First-principles data

Q: What does HSE06 on r2SCAN geometries give for an O atom (bonded to 3 In; 3.98 Å from the defect) at interstitial H (charge -1; as a hydroxyl; nearest metals In at 2.4 Å, In at 2.4 Å, In at 2.5 Å, In at 2.9 Å and Ga at 3.0 Å) in a-InGaZnO (In:Ga:Zn = 4:1:1) (remark: such values missed their lab check; a learned potential made the glass; metals trap two of the electrons, and in HSE06 such forms are almost never as stable as charge +1; includes a lasting rearrangement of the glass)?
A: The ¹⁷O NMR quadrupolar coupling parameter C_Q is 4.96 MHz.

Task: estimate the r2SCAN result for an O atom (bonded to 1 In, 1 Ga and 1 Zn; 3.92 Å from the defect) at an O vacancy (charge 0; the missing O was bonded to 2 In and 2 Zn; nearest metals Zn at 1.5 Å, Zn at 1.9 Å, In at 1.9 Å, In at 2.4 Å and Ga at 3.5 Å) in amorphous InGaZnO4 (cooled at 270 K/ps) (remark: such values missed their lab check; a learned potential made the glass; the sign means little, as η is near 1).
Answer: ¹⁷O NMR quadrupolar coupling parameter C_Q -5.01 MHz and asymmetry parameter η of the electric field gradient tensor 0.96

Q: What does HSE06 on r2SCAN geometries give for an O atom (neighbours Zn at 1.88 Å (which has 4 O), Zn at 1.90 Å (4 O), In at 2.13 Å (5 O); 3.12 Å from the defect) at an O vacancy holding one H (charge -1; as H on metal; the missing O was bonded to 1 In, 1 Ga and 2 Zn; nearest metals Zn at 2.1 Å, In at 2.3 Å, Zn at 2.3 Å, Ga at 2.5 Å and Ga at 3.4 Å) in a-InGaZnO (In:Ga:Zn = 1:1:2) (remark: such values missed their lab check; a learned potential made the glass; metals trap two of the electrons, and in HSE06 such forms are almost never as stable as charge +1; includes a lasting rearrangement of the glass)?
A: The ¹⁷O NMR quadrupolar coupling parameter C_Q is 3.46 MHz and the asymmetry parameter η of the electric field gradient tensor is 0.76.

Q: What does LAK on r2SCAN geometries give for an O atom (bonded to 1 In, 1 Ga and 1 Zn; 3.81 Å from the defect) at an O vacancy (charge +2; the missing O was bonded to 1 In and 2 Zn; nearest metals Zn at 2.2 Å, Zn at 2.3 Å, In at 2.4 Å, Zn at 3.1 Å and In at 3.1 Å) in a-InGaZnO (In:Ga:Zn = 2:1:3) (remark: such values missed their lab check; a learned potential made the glass)?
A: The ¹⁷O NMR quadrupolar coupling parameter C_Q is 4.04 MHz.

Task: estimate the r2SCAN result for an O atom (bonded to 2 In and 2 Zn; to 2 In and 1 Zn without the defect; 2.57 Å from the defect) at interstitial H (charge -1; as H on metal; nearest metals In at 1.9 Å, Zn at 1.9 Å, Zn at 3.0 Å, In at 3.1 Å and In at 3.3 Å) in a-InGaZnO (In:Ga:Zn = 5:1:6) (remark: such values missed their lab check; a learned potential made the glass; usually not the lowest form at this charge).
Answer: ¹⁷O NMR quadrupolar coupling parameter C_Q 3.45 MHz and asymmetry parameter η of the electric field gradient tensor 0.75

Task: estimate the HSE06 on r2SCAN geometries result for an O atom (bonded to 3 Ga; 2.66 Å from the defect) at an O vacancy (charge +2; the missing O was bonded to 3 Ga; nearest metals Ga at 1.8 Å, Ga at 2.2 Å, Ga at 2.4 Å, Ga at 2.4 Å and Ga at 3.2 Å) in amorphous Ga2O3 (a-Ga2O3) (remark: such values missed their lab check; a learned potential made the glass; includes a lasting rearrangement of the glass).
Answer: ¹⁷O NMR quadrupolar coupling parameter C_Q 6.04 MHz

Q: What does r2SCAN give for an O atom (bonded to 1 In and 2 Ga at 1.87 to 2.14 Å) in amorphous indium-gallium oxide (1:1 In:Ga) (defect-free, melt-quenched sample 3) (remark: such values missed their lab check; a learned potential made the glass)?
A: The ¹⁷O NMR quadrupolar coupling parameter C_Q is 6.41 MHz and the asymmetry parameter η of the electric field gradient tensor is 0.32.

Q: What does LAK on r2SCAN geometries give for an O atom (bonded to 2 In and 1 Zn; to 3 In and 1 Zn without the defect; 3.67 Å from the defect) at interstitial H (charge -1; as a hydroxyl; nearest metals Zn at 2.5 Å, Zn at 2.6 Å, Ga at 2.7 Å, In at 2.8 Å and Ga at 3.0 Å) in amorphous In-Ga-Zn oxide (In:Ga:Zn = 2:1:1) (remark: such values missed their lab check; a learned potential made the glass; the structure isn't a minimum in HSE06; metals trap two of the electrons, and in HSE06 such forms are almost never as stable as charge +1; includes a lasting rearrangement of the glass)?
A: The ¹⁷O NMR quadrupolar coupling parameter C_Q is -2.25 MHz.

Q: What does r2SCAN give for an O atom (bonded to 2 In and 2 Zn; 3.08 Å from the defect) at an O vacancy holding one H (charge +1; as H on metal; the missing O was bonded to 2 In, 1 Ga and 1 Zn; nearest metals Ga at 2.0 Å, In at 2.3 Å, In at 2.5 Å, Zn at 2.5 Å and In at 3.4 Å) in a-InGaZnO (In:Ga:Zn = 5:1:3) (remark: such values missed their lab check; a learned potential made the glass)?
A: The ¹⁷O NMR quadrupolar coupling parameter C_Q is 2.33 MHz and the asymmetry parameter η of the electric field gradient tensor is 0.38.

Q: What does r2SCAN give for an O atom (neighbours Ga at 1.86 Å (which has 4 O), Ga at 1.88 Å (4 O), Ga at 2.20 Å (4 O); 2.91 Å from the defect) at an O vacancy holding one H (charge +1; as H on metal; the missing O was bonded to 1 In, 1 Ga and 1 Zn; nearest metals Zn at 1.7 Å, Ga at 2.0 Å, In at 2.6 Å, Ga at 3.1 Å and Ga at 3.2 Å) in a-InGaZnO (In:Ga:Zn = 1:3:2) (remark: such values missed their lab check; a learned potential made the glass)?
A: The ¹⁷O NMR quadrupolar coupling parameter C_Q is 4.28 MHz and the asymmetry parameter η of the electric field gradient tensor is 0.57.

Q: What does HSE06 on r2SCAN geometries give for an O atom (bonded to 2 In and 1 Ga; 3.38 Å from the defect) at interstitial H (charge -1; as H on metal; nearest metals In at 1.8 Å, In at 2.6 Å, In at 3.2 Å, In at 3.4 Å and Ga at 3.4 Å) in amorphous In-Ga-Zn oxide (In:Ga:Zn = 1:2:1) (remark: such values missed their lab check; a learned potential made the glass; usually not the lowest form at this charge)?
A: The ¹⁷O NMR quadrupolar coupling parameter C_Q is 5.47 MHz.

Task: estimate the r2SCAN result for an O atom (bonded to 3 In at 2.10 to 2.14 Å) (the lower in coupling of 2 such) in a-InGaZnO (In:Ga:Zn = 3:1:1) (defect-free, melt-quenched sample 3) (remark: such values missed their lab check; a learned potential made the glass).
Answer: ¹⁷O NMR quadrupolar coupling parameter C_Q 4.16 MHz and asymmetry parameter η of the electric field gradient tensor 0.58

Q: What does LAK on r2SCAN geometries give for an O atom (bonded to 1 In, 1 Ga and 1 Zn; 3.68 Å from the defect) at an O vacancy holding one H (charge +1; as H on metal; the missing O was bonded to 2 In and 1 Ga; nearest metals Ga at 1.6 Å, In at 2.1 Å, In at 2.9 Å, In at 3.1 Å and Ga at 3.2 Å) in a-InGaZnO (In:Ga:Zn = 4:2:3) (remark: such values missed their lab check; a learned potential made the glass)?
A: The ¹⁷O NMR quadrupolar coupling parameter C_Q is 4.46 MHz.

Task: estimate the LAK on r2SCAN geometries result for an O atom (of a hydroxyl; neighbours Ga at 1.91 Å (which has 4 O), Zn at 2.06 Å (3 O), Zn at 2.46 Å (5 O); H at 0.983 Å; 0.98 Å from the defect) at interstitial H (charge -1; as a hydroxyl; nearest metals Ga at 2.4 Å, Zn at 2.5 Å, Zn at 2.6 Å, Ga at 2.8 Å and Ga at 3.0 Å) in amorphous In-Ga-Zn oxide (In:Ga:Zn = 1:1:4) (remark: such values missed their lab check; a learned potential made the glass; it may ionize in a larger cell; metals trap two of the electrons, and in HSE06 such forms are almost never as stable as charge +1).
Answer: ¹⁷O NMR quadrupolar coupling parameter C_Q -5.63 MHz and asymmetry parameter η of the electric field gradient tensor 0.42

Q: What does HSE06 on r2SCAN geometries give for an O atom (bonded to 2 Ga and 1 Zn at 1.81 to 2.02 Å) in a-InGaZnO (In:Ga:Zn = 1:3:6) (defect-free, melt-quenched sample 1) (remark: such values missed their lab check; a learned potential made the glass; the sign means little, as η is near 1)?
A: The ¹⁷O NMR quadrupolar coupling parameter C_Q is -4.27 MHz.

Q: What does r2SCAN give for an O atom (bonded to 1 In and 3 Zn; 2.81 Å from the defect) at an O vacancy holding one H (charge +1; as H on metal; the missing O was bonded to 2 In and 2 Zn; nearest metals Zn at 2.0 Å, Zn at 2.1 Å, In at 2.1 Å, In at 2.4 Å and Zn at 3.4 Å) in amorphous indium-zinc oxide (1:2 In:Zn) (remark: such values missed their lab check; a learned potential made the glass)?
A: The ¹⁷O NMR quadrupolar coupling parameter C_Q is -2.43 MHz and the asymmetry parameter η of the electric field gradient tensor is 0.84.

Task: estimate the LAK on r2SCAN geometries result for an O atom (bonded to 4 In at 2.08 to 2.28 Å) in amorphous indium-zinc oxide (1:1 In:Zn) (defect-free, melt-quenched sample 3) (remark: such values missed their lab check; a learned potential made the glass).
Answer: ¹⁷O NMR quadrupolar coupling parameter C_Q 2.19 MHz

Task: estimate the HSE06 on r2SCAN geometries result for an O atom (bonded to 1 In and 3 Zn; 3.28 Å from the defect) at an O vacancy (charge 0; the missing O was bonded to 3 In; nearest metals In at 1.8 Å, In at 1.9 Å, In at 2.3 Å, Zn at 3.1 Å and Zn at 3.2 Å) in amorphous indium-zinc oxide (1:5 In:Zn) (remark: such values missed their lab check; a learned potential made the glass).
Answer: ¹⁷O NMR quadrupolar coupling parameter C_Q 0.67 MHz

Q: What does r2SCAN with semicore states give for an O atom (bonded to 3 In at 2.10 to 2.20 Å) in a-InGaZnO (In:Ga:Zn = 10:1:1) (defect-free, melt-quenched sample 4) (remark: such values missed their lab check; a learned potential made the glass)?
A: The ¹⁷O NMR quadrupolar coupling parameter C_Q is 5.22 MHz.

Task: estimate the HSE06 on r2SCAN geometries result for an O atom (bonded to 1 In and 3 Zn; 3.13 Å from the defect) at an O vacancy (charge 0; the missing O was bonded to 2 In and 2 Zn; nearest metals In at 1.4 Å, Zn at 2.1 Å, In at 2.7 Å, Zn at 3.2 Å and Zn at 3.3 Å) in amorphous indium-zinc oxide (1:3 In:Zn) (remark: such values missed their lab check; a learned potential made the glass; includes a lasting rearrangement of the glass).
Answer: ¹⁷O NMR quadrupolar coupling parameter C_Q 2.60 MHz

Q: What does r2SCAN give for an O atom (bonded to 2 In and 1 Ga; 3.23 Å from the defect) at an O vacancy (charge +2; the missing O was bonded to 2 In and 1 Zn; nearest metals Zn at 2.0 Å, In at 2.3 Å, In at 2.6 Å, Ga at 3.2 Å and Zn at 3.3 Å) in a-InGaZnO (In:Ga:Zn = 3:1:2) (remark: such values missed their lab check; a learned potential made the glass)?
A: The ¹⁷O NMR quadrupolar coupling parameter C_Q is 5.59 MHz and the asymmetry parameter η of the electric field gradient tensor is 0.28.

Q: What does HSE06 on r2SCAN geometries give for an O atom (bonded to 4 In; 2.71 Å from the defect) at an O vacancy (charge +2; the missing O was bonded to 4 In and 1 Ga; nearest metals Ga at 2.2 Å, In at 2.2 Å, In at 2.4 Å, In at 2.5 Å and In at 2.6 Å) in amorphous indium-gallium oxide (3:1 In:Ga) (remark: such values missed their lab check; a learned potential made the glass; includes a lasting rearrangement of the glass)?
A: The ¹⁷O NMR quadrupolar coupling parameter C_Q is 3.11 MHz.

Task: estimate the HSE06 on r2SCAN geometries result for an O atom (bonded to 1 Ga and 3 Zn; 2.48 Å from the defect) at an O vacancy (charge +2; the missing O was bonded to 1 Ga and 3 Zn; nearest metals Ga at 2.1 Å, Zn at 2.2 Å, Zn at 2.3 Å, Zn at 2.7 Å and Zn at 3.2 Å) in a-InGaZnO (In:Ga:Zn = 2:1:2) (remark: such values missed their lab check; a learned potential made the glass; includes a lasting rearrangement of the glass).
Answer: ¹⁷O NMR quadrupolar coupling parameter C_Q -2.75 MHz

Task: estimate the LAK on r2SCAN geometries result for an O atom (bonded to 4 In; 3.26 Å from the defect) at interstitial H (charge -1; as a hydroxyl; nearest metals In at 2.4 Å, In at 2.6 Å, In at 2.7 Å, In at 2.8 Å and Ga at 3.1 Å) in amorphous In-Ga oxide (In:Ga = 2:1) (remark: such values missed their lab check; a learned potential made the glass; metals trap two of the electrons, and in HSE06 such forms are almost never as stable as charge +1; the sign means little, as η is near 1).
Answer: ¹⁷O NMR quadrupolar coupling parameter C_Q 1.68 MHz